{"compound": "zinc-blende aluminum monophosphide", "space_group": "F-43m, No. 216", "system": "Hg dopant on an Al site (Hg(Al)), 1/27 substitution", "method": "GGA-PBE", "remark": "doubtful", "net spin moment of the cell [μB]": 0.239, "largest spin moment on one atom [μB]": 0.018}
{"compound": "VNbO4", "space_group": "Imm2, No. 44", "system": "F dopant on an O site (F(O)) (next to 1 Nb and 2 V), dopant: F, 12.5%", "method": "GGA-PBEsol", "net spin moment of the cell [μB]": 4.839, "largest spin moment on one atom [μB]": 1.847}
{"compound": "potassium bromide", "space_group": "Pm-3m, No. 221", "system": "neutral interstitial H atom (H(i)), simulation box of 32 atoms", "method": "DFT-LDA", "net spin moment of the cell [μB]": 1, "largest spin moment on one atom [μB]": 0.597}
{"compound": "protactinium(V) chloride", "space_group": "C2/c, No. 15", "system": "Hf dopant on a Pa site (Hf(Pa)), dopant: Hf, 16.7%", "method": "r2SCAN+D3(BJ)-ATM", "net spin moment of the cell [μB]": 1, "largest spin moment on one atom [μB]": 0.422}